Compound	Symmetry	Case	Theory	Density of states within about 0.2 eV of the Fermi energy [states/eV per atom]
Sr$_2$Ag$_6$Sn	P$\bar{3}$m1, trigonal	(11$\bar{2}$0) facet, thickness t = 11.9 Å	DFT-PBEsol	0.414